First-principles data

crystal  case  functional  alloy formation energy referenced to the corresponding Ga2SeS and Al2SeS sheets [meV per atom]
ordered Al0.5Ga0.5Se0.5S0.5  freestanding sheet  PBE+D3  -31.51